decomposition of SiH3CH3* to CH3* + SiH3* on Si-terminated NbSi2(10-12) with an overlayer of 13.7 Si atoms nm⁻², periodic surface cell of 1.53 square nanometres by harmonic transition-state theory on rev-vdW-DF2 (remark: this method missed its lab check on clean surfaces' barriers; the layer has a lower arrangement that the search missed) -> log10 of the rate constant of the forward reaction in s⁻¹ at 200 °C -5.7, log10 of the rate constant of the forward reaction in s⁻¹ at 300 °C -2.8, log10 of the rate constant of the forward reaction in s⁻¹ at 400 °C -0.8, log10 of the reactive sticking probability at 300 °C -14.5
conversion of surface-bound (CH3)3CNH2 to surface-bound (CH3)3CNH and one H adatom on Mo(110) with acac preadsorbed at an areal density of 2.3 nm⁻², 1.75 nm² cell, acac: acetylacetonate by harmonic transition-state theory on optB88-vdW//rev-vdW-DF2 (remark: the same calculation in rev-vdW-DF2 missed its lab check on clean surfaces' barriers; the layer has a lower arrangement that the search missed; the barrier may be too high, as the path starts above the reactants' lowest state; may be too fast, as any rise to the separated fragments isn't counted) -> log10 of the rate constant of the forward reaction in s⁻¹ at 200 °C 2.1, log10 of the rate constant of the forward reaction in s⁻¹ at 300 °C 4.0, log10 of the rate constant of the forward reaction in s⁻¹ at 400 °C 5.4
reaction IrCl3* → IrCl2* + Cl* on Si-terminated IrSi(011) (axes b < a < c) precovered with 3.8 N(CH3)2 per nm², periodic surface cell of 1.57 square nanometres by harmonic transition-state theory on RPBE//rev-vdW-DF2 (remark: the layer rearranges into a higher form than its reference, and a lower one may exist; an adsorbed state may be short-lived; it may split as it lands; the saddle has no imaginary mode on a rigid slab; an earlier saddle may be higher; may be too fast, as any rise to the separated fragments isn't counted) -> log10 of the rate constant of the forward reaction in s⁻¹ at 200 °C 10.5, log10 of the rate constant of the forward reaction in s⁻¹ at 300 °C 10.8, log10 of the rate constant of the forward reaction in s⁻¹ at 400 °C 11.0
elementary step HCl* → Cl* + H* on the Si-terminated TaSi2(10-12) surface bearing 9.2 pre-adsorbed Cl per nm², periodic surface cell of 1.53 square nanometres by harmonic transition-state theory on rev-vdW-DF2 (remark: this method missed its lab check on clean surfaces' barriers; the surface itself rearranges; the layer has a lower arrangement that the search missed; the layer rearranges into a higher form than its reference, and a lower one may exist; may include a further rebuilding of the surface; the layer is metastable) -> log10 of the rate constant of the forward reaction in s⁻¹ at 200 °C -1.5, log10 of the rate constant of the forward reaction in s⁻¹ at 300 °C 0.8, log10 of the rate constant of the forward reaction in s⁻¹ at 400 °C 2.4
reaction Al(iPr-amd)(CH3)2* → Al(iPr-amd)(CH3)* + CH3* on Al/Cu-terminated θ-CuAl2(101), iPr-amd: N,N'-diisopropylacetamidinate by harmonic transition-state theory on optB88-vdW//rev-vdW-DF2 (remark: the same calculation in rev-vdW-DF2 missed its lab check on barriers; an earlier saddle may be higher; no saddle was found on the path) -> log10 of the rate constant of the forward reaction in s⁻¹ at 200 °C 9.5, log10 of the rate constant of the forward reaction in s⁻¹ at 300 °C 10.2, log10 of the rate constant of the forward reaction in s⁻¹ at 400 °C 10.7, log10 of the backward rate constant in site⁻¹ s⁻¹ at 300 °C and unit coverages 5.4, log10 of the reactive sticking probability at 300 °C -0.6
step Rh(acac)(CO)2* → Rh(CO)2* + acac* on an Rh(111) slab carrying 7.6 preadsorbed CO per nm², 1.57 nm² cell, acac: acetylacetonate by harmonic transition-state theory on optB88-vdW//rev-vdW-DF2 (remark: the same calculation in rev-vdW-DF2 missed its lab check on clean surfaces' barriers; the barrier may be far too high, as the path may not begin at the reactant's lowest pose; the barrier may be far too high, as the top wasn't joined to the reactant; no saddle, as the path falls straight to the products; may be too fast, as any rise to the separated fragments isn't counted) -> log10 of the rate constant of the forward reaction in s⁻¹ at 200 °C -3.6, log10 of the rate constant of the forward reaction in s⁻¹ at 300 °C -1.0, log10 of the rate constant of the forward reaction in s⁻¹ at 400 °C 0.9, log10 γ (reaction probability per gas-phase collision with the surface, no blocking by the layer, 300 °C) 0.0
the reaction IrH(PF3)4* → IrH(PF3)3* + PF3* on Ir(111) precovered with 5.6 NH per nm², 1.61 nm² cell by harmonic transition-state theory on rev-vdW-DF2 (remark: this method missed its lab check on clean surfaces' barriers; the layer has a lower arrangement that the search missed; the barrier may be too high, as the path starts above the reactants' lowest state; the layer rearranges into a higher form than its reference, and a lower one may exist; the search may have missed a lower arrangement of the layer; a lower path, on which other bonds change too, may exist; only an estimate, as no saddle converged; may be too fast, as any rise to the separated fragments isn't counted) -> log10 of the rate constant of the forward reaction in s⁻¹ at 200 °C 3.9, log10 of the rate constant of the forward reaction in s⁻¹ at 300 °C 5.1, log10 of the rate constant of the forward reaction in s⁻¹ at 400 °C 6.0, log10 γ (reaction probability per gas-phase collision with the surface, no blocking by the layer, 300 °C) -6.5
reaction Cu(iPr-amd)* → Cu* + iPr-amd* on Al/Cu-terminated η2-CuAl(001) (axes b < c < a), iPr-amd: N,N'-diisopropylacetamidinate by harmonic transition-state theory on RPBE//rev-vdW-DF2 -> log10 of the rate constant of the forward reaction in s⁻¹ at 200 °C 2.2, log10 of the rate constant of the forward reaction in s⁻¹ at 300 °C 4.0, log10 of the rate constant of the forward reaction in s⁻¹ at 400 °C 5.3, log10 of the backward rate constant in site⁻¹ s⁻¹ at 300 °C and unit coverages 2.3, log10 of the reactive sticking probability at 300 °C 0.0
reaction Ni(dmap)2* → Ni(dmap)* + dmap* on Ni/Si-terminated NiSi(111) precovered with 2.6 H per nm², 1.54 nm² cell, dmap: 1-dimethylamino-2-propoxide by harmonic transition-state theory on r2SCAN+rVV10//rev-vdW-DF2 (remark: the same calculation in rev-vdW-DF2 missed its lab check on clean surfaces' barriers; may be too fast, as any rise to the separated fragments isn't counted) -> log10 of the rate constant of the forward reaction in s⁻¹ at 200 °C 8.0, log10 of the rate constant of the forward reaction in s⁻¹ at 300 °C 8.9, log10 of the rate constant of the forward reaction in s⁻¹ at 400 °C 9.5, log10 γ (reaction probability per gas-phase collision with the surface, no blocking by the layer, 300 °C) 0.0
on Ru(10-11), the step SiHOC(CH3)(CHC(CH3)(O))(a) → acac(a) + SiH(a), acac: acetylacetonate by harmonic transition-state theory on r2SCAN+rVV10//rev-vdW-DF2 (remark: the same calculation in rev-vdW-DF2 missed its lab check on barriers) -> log10 of the rate constant of the forward reaction in s⁻¹ at 200 °C 7.3, log10 of the rate constant of the forward reaction in s⁻¹ at 300 °C 8.2, log10 of the rate constant of the forward reaction in s⁻¹ at 400 °C 8.8
dissociation of adsorbed Al(CH3CH(CH2)CH3)3I into adsorbed Al(CH3CH(CH2)CH3)2I and adsorbed CH3CH(CH2)CH3 on Al-terminated D0₂₃-ZrAl3(110) by harmonic transition-state theory on RPBE//rev-vdW-DF2 (remark: an adsorbate has partly split; an earlier saddle may be higher; the saddle is mainly another motion than the bond's breaking) -> log10 of the rate constant of the forward reaction in s⁻¹ at 200 °C 0.3, log10 of the rate constant of the forward reaction in s⁻¹ at 300 °C 2.4, log10 of the rate constant of the forward reaction in s⁻¹ at 400 °C 3.8
reaction hfac* + HI* → Hhfac* + I* on Cu(111), Hhfac: hexafluoroacetylacetone (enol), hfac: hexafluoroacetylacetonate by harmonic transition-state theory on rev-vdW-DF2 (remark: this method missed its lab check on barriers; the path may rise further; only an estimate, as no saddle converged) -> 200 °C forward rate constant per site at unit coverages, log10(k/s⁻¹) 11.0, 300 °C forward rate constant per site at unit coverages, log10(k/s⁻¹) 11.2, 400 °C forward rate constant per site at unit coverages, log10(k/s⁻¹) 11.4, log10 of the backward rate constant in site⁻¹ s⁻¹ at 300 °C and unit coverages 0.6
loss of one H atom from adsorbed CHC(C)NH2 to the Co/Si-terminated CoSi2(110) surface, leaving CHC(C)NH* and H* by harmonic transition-state theory on r2SCAN+rVV10//rev-vdW-DF2 (remark: the same calculation in rev-vdW-DF2 missed its lab check on barriers) -> log10 of the rate constant of the forward reaction in s⁻¹ at 200 °C 6.6, log10 of the rate constant of the forward reaction in s⁻¹ at 300 °C 7.6, log10 of the rate constant of the forward reaction in s⁻¹ at 400 °C 8.3, log10 of the backward rate constant in site⁻¹ s⁻¹ at 300 °C and unit coverages 2.2
HCN(ads) → CH(ads) + N(ads) on Al-terminated Ni2Al3(10-11) by harmonic transition-state theory on RPBE//rev-vdW-DF2 -> log10 of the rate constant of the forward reaction in s⁻¹ at 200 °C -0.8, log10 of the rate constant of the forward reaction in s⁻¹ at 300 °C 1.7, log10 of the rate constant of the forward reaction in s⁻¹ at 400 °C 3.4, log10 of the backward rate constant in site⁻¹ s⁻¹ at 300 °C and unit coverages -15.6, log10 of the reactive sticking probability at 300 °C -0.7
reaction Mo((CH3)3CN)2(CH3NCH2)(N(CH3)2)* → Mo((CH3)3CN)2(N(CH3)2)* + CH3NCH2* on Mo/Si-terminated tetragonal MoSi2(110) by harmonic transition-state theory on rev-vdW-DF2 (remark: this method missed its lab check on barriers; the barrier may be too low, as DFT didn't follow the whole path) -> log10 of the rate constant of the forward reaction in s⁻¹ at 200 °C 8.7, log10 of the rate constant of the forward reaction in s⁻¹ at 300 °C 9.5, log10 of the rate constant of the forward reaction in s⁻¹ at 400 °C 10.1, log10 of the backward rate constant in site⁻¹ s⁻¹ at 300 °C and unit coverages -3.2
reaction Ti(N(CH3)2)2(Cp)* → Ti(N(CH3)2)(Cp)* + N(CH3)2* on Si/Ti-terminated C54-TiSi2(131) (axes a < b < c) by harmonic transition-state theory on r2SCAN+rVV10//rev-vdW-DF2 (remark: the same calculation in rev-vdW-DF2 missed its lab check on barriers; no saddle was found on the path) -> log10 of the rate constant of the forward reaction in s⁻¹ at 200 °C 12.6, log10 of the rate constant of the forward reaction in s⁻¹ at 300 °C 13.0, log10 of the rate constant of the forward reaction in s⁻¹ at 400 °C 13.1, log10 of the backward rate constant in site⁻¹ s⁻¹ at 300 °C and unit coverages 6.3
elementary step SiHCl3* → SiCl3* + H* on CoSi(100) (Co/Si termination, PF3 precoverage 4.3 nm⁻²), periodic surface cell of 1.17 square nanometres by harmonic transition-state theory on rev-vdW-DF2 (remark: this method missed its lab check on clean surfaces' barriers; an adsorbed state may be short-lived; may be too fast, as any rise to the separated fragments isn't counted) -> log10 of the rate constant of the forward reaction in s⁻¹ at 200 °C 10.6, log10 of the rate constant of the forward reaction in s⁻¹ at 300 °C 10.8, log10 of the rate constant of the forward reaction in s⁻¹ at 400 °C 11.0
reaction ZrCpCl3* + SiH3* → ZrCpCl2* + SiH3Cl* on Si-terminated ZrSi2(021) (axes c < a < b) by harmonic transition-state theory on optB88-vdW//rev-vdW-DF2 (remark: the same calculation in rev-vdW-DF2 missed its lab check on barriers) -> 200 °C forward rate constant per site at unit coverages, log10(k/s⁻¹) 0.3, 300 °C forward rate constant per site at unit coverages, log10(k/s⁻¹) 2.4, 400 °C forward rate constant per site at unit coverages, log10(k/s⁻¹) 3.9, log10 of the backward rate constant in site⁻¹ s⁻¹ at 300 °C and unit coverages 7.1
reaction Ni(iPr-dad)2* → Ni(CH3CH(CH2)NCHCHNCH(CH3)CH3)(iPr-dad)* + H* on Al-terminated NiAl(100), iPr-dad: 1,4-diisopropyl-1,4-diazabutadiene by harmonic transition-state theory on optB88-vdW//rev-vdW-DF2 (remark: the same calculation in rev-vdW-DF2 missed its lab check on barriers) -> log10 of the rate constant of the forward reaction in s⁻¹ at 200 °C 1.6, log10 of the rate constant of the forward reaction in s⁻¹ at 300 °C 3.5, log10 of the rate constant of the forward reaction in s⁻¹ at 400 °C 4.9, log10 of the backward rate constant in site⁻¹ s⁻¹ at 300 °C and unit coverages -33.1, log10 of the reactive sticking probability at 300 °C 0.0
SiH3Cl* dissociation into SiH3* and Cl* on Si-terminated Mo3Si(110) with 7.4 preadsorbed Br atoms per nm², periodic surface cell of 1.35 square nanometres by harmonic transition-state theory on RPBE//rev-vdW-DF2 (remark: the layer rearranges into a higher form than its reference, and a lower one may exist; the reactant is unbound in this method, so this means little) -> log10 of the rate constant of the forward reaction in s⁻¹ at 200 °C -13.7, log10 of the rate constant of the forward reaction in s⁻¹ at 300 °C -9.5, log10 of the rate constant of the forward reaction in s⁻¹ at 400 °C -6.6
SiH2Cl2(ads) → SiHCl2(ads) + H(ads) on WSi2(112) (tetragonal, Si termination, O precoverage 14.5 nm⁻²), periodic surface cell of 1.24 square nanometres by harmonic transition-state theory on RPBE//rev-vdW-DF2 (remark: the surface itself rearranges; it may split as it lands; the layer has a lower arrangement that the search missed; the barrier may be too high, as the path starts above the reactants' lowest state; the layer rearranges into a higher form than its reference, and a lower one may exist; may include a further rebuilding of the surface; the reactant is unbound in this method, so this means little) -> log10 of the rate constant of the forward reaction in s⁻¹ at 200 °C -17.0, log10 of the rate constant of the forward reaction in s⁻¹ at 300 °C -11.9, log10 of the rate constant of the forward reaction in s⁻¹ at 400 °C -8.3
reaction Ru(dmbd)(CO)3* → Ru(CO)3* + dmbd* on Al-terminated RuAl(100) precovered with 1.2 dmbd per nm², 1.61 nm² cell, dmbd: 2,3-dimethylbutadiene by harmonic transition-state theory on rev-vdW-DF2 (remark: this method missed its lab check on clean surfaces' barriers; may be too fast, as any rise to the separated fragments isn't counted) -> log10 of the rate constant of the forward reaction in s⁻¹ at 200 °C 6.5, log10 of the rate constant of the forward reaction in s⁻¹ at 300 °C 7.8, log10 of the rate constant of the forward reaction in s⁻¹ at 400 °C 8.7
loss of one Cl atom from adsorbed Ti(CH3)Cl3 to the Si/Ti-terminated Ti5Si3(0001) surface, leaving Ti(CH3)Cl2* and Cl* by harmonic transition-state theory on r2SCAN+rVV10//rev-vdW-DF2 (remark: the same calculation in rev-vdW-DF2 missed its lab check on barriers; run without spin, with rev-vdW-DF2's change with spin added; the program warned about an electronic state; it probably has a faster way to split) -> log10 of the rate constant of the forward reaction in s⁻¹ at 200 °C 11.4, log10 of the rate constant of the forward reaction in s⁻¹ at 300 °C 11.7, log10 of the rate constant of the forward reaction in s⁻¹ at 400 °C 11.8, log10 of the backward rate constant in site⁻¹ s⁻¹ at 300 °C and unit coverages -6.0, log10 of the reactive sticking probability at 300 °C 0.0
reaction HfH(cyclo[CCHCHCHCH])* → HfH* + cyclo[CCHCHCHCH]* on Hf/N-terminated HfN(100) by harmonic transition-state theory on r2SCAN+rVV10//rev-vdW-DF2 (remark: the same calculation in rev-vdW-DF2 missed its lab check on barriers; DFT didn't follow the whole path) -> log10 of the rate constant of the forward reaction in s⁻¹ at 200 °C -10.7, log10 of the rate constant of the forward reaction in s⁻¹ at 300 °C -6.6, log10 of the rate constant of the forward reaction in s⁻¹ at 400 °C -3.7, log10 of the backward rate constant in site⁻¹ s⁻¹ at 300 °C and unit coverages 7.7
the reaction NiCp(NO)* → Ni(Cp)* + NO* on Ni-terminated δ-Ni2Si(100) (axes b < a < c) precovered with 5.7 CH3 per nm², 1.05 nm² cell by harmonic transition-state theory on r2SCAN+rVV10//rev-vdW-DF2 (remark: the same calculation in rev-vdW-DF2 missed its lab check on clean surfaces' barriers; the layer rearranges into a higher form than its reference, and a lower one may exist; DFT didn't follow the whole path; may be too fast, as any rise to the separated fragments isn't counted) -> log10 of the rate constant of the forward reaction in s⁻¹ at 200 °C 4.8, log10 of the rate constant of the forward reaction in s⁻¹ at 300 °C 6.3, log10 of the rate constant of the forward reaction in s⁻¹ at 400 °C 7.4, log10 γ (reaction probability per gas-phase collision with the surface, no blocking by the layer, 300 °C) 0.0
the reaction AlH(CH3)2* → Al(CH3)2* + H* on Al/Rh-terminated RhAl(110) precovered with 7.9 CH3 per nm², 1.01 nm² cell by harmonic transition-state theory on r2SCAN+rVV10//rev-vdW-DF2 (remark: the same calculation in rev-vdW-DF2 missed its lab check on clean surfaces' barriers; the surface itself rearranges; the layer rearranges into a higher form than its reference, and a lower one may exist) -> log10 of the rate constant of the forward reaction in s⁻¹ at 200 °C 10.2, log10 of the rate constant of the forward reaction in s⁻¹ at 300 °C 10.3, log10 of the rate constant of the forward reaction in s⁻¹ at 400 °C 10.3, log10 of the backward rate constant in site⁻¹ s⁻¹ at 300 °C and unit coverages 4.5
decomposition of adsorbed Al(CH3)2 to adsorbed Al(CH3) and adsorbed CH3 on the Co(0001) surface by harmonic transition-state theory on r2SCAN+rVV10//rev-vdW-DF2 (remark: the same calculation in rev-vdW-DF2 missed its lab check on barriers) -> log10 of the rate constant of the forward reaction in s⁻¹ at 200 °C 10.5, log10 of the rate constant of the forward reaction in s⁻¹ at 300 °C 10.8, log10 of the rate constant of the forward reaction in s⁻¹ at 400 °C 11.0, log10 of the backward rate constant in site⁻¹ s⁻¹ at 300 °C and unit coverages 6.3
the reaction Pt(CH3)2(CO)2* → Pt(CH3)2(CO)* + CO* on Pt(111) by harmonic transition-state theory on r2SCAN+rVV10//rev-vdW-DF2 (remark: the same calculation in rev-vdW-DF2 missed its lab check on barriers) -> log10 of the rate constant of the forward reaction in s⁻¹ at 200 °C 12.5, log10 of the rate constant of the forward reaction in s⁻¹ at 300 °C 12.7, log10 of the rate constant of the forward reaction in s⁻¹ at 400 °C 12.7, log10 of the backward rate constant in site⁻¹ s⁻¹ at 300 °C and unit coverages 8.8, log10 of the reactive sticking probability at 300 °C 0.0